FeSi-type PtGa / anisotropic Eliashberg theory in PBEsol / superconducting temperature by anisotropic Eliashberg theory: 0.0 K [measured: superconducting temperature = 1.74 K (B20)]